NaBeSb(0001) slab (space group P6₃/mmc); r2SCAN+rVV10; ionization potential: 2.3 eV
Ni(BF₄)F(1 1 0) slab (space group C2/c); r2SCAN+U+rVV10; ionization potential: 9.3 eV
Ba₂SrAs₂(1 0 0) slab (space group P2₁/c); r2SCAN; ionization potential: 3.1 eV
AlVO(PO₄) (space group C2/c), (2 0 1̄) surface; r2SCAN; ionization potential: 4.0 eV
cubic perovskite PbTiO₃(1 0 0) slab; r2SCAN; ionization potential: 5.6 eV [experimental value: PbTiO3 (P4mm): ionisation energy = 6.9 eV (valence band maximum relative to vacuum)]
Rb2AgVSe4 (space group Fddd), (021) surface; r2SCAN+rVV10; ionization potential: 4.0 eV
SnGe4Si3 (space group P-43m), (100) surface; r2SCAN; ionization potential: 4.9 eV
SrCo2F6 (space group P-31m), (10-11) surface; r2SCAN; ionization potential: 5.2 eV
BaInAsTe (space group P21/c), (001) surface; r2SCAN+rVV10; ionization potential: 5.3 eV
MgGa₂Te₄(0 1 0) slab (space group Pc); r2SCAN; ionization potential: 5.5 eV
rock salt MgSe(1 0 0) slab (space group Fm3̄m); r2SCAN+rVV10; ionization potential: 5.5 eV
ThZr₂O₆(0 0 1) slab (space group P1̄); r2SCAN; ionization potential: 6.1 eV
BaTi₆O₁₃(1 0 0) slab (space group P1̄); r2SCAN; ionization potential: 7.4 eV
AcGaO₃(1 2 1) slab (space group Imma); r2SCAN; ionization potential: 6.2 eV
SiB₃N₄(0001) slab (space group R3̄m); r2SCAN; ionization potential: 5.8 eV
SrSc₂O₄(1 0 0) slab (space group Fd3̄m); PBEsol; ionization potential: 4.6 eV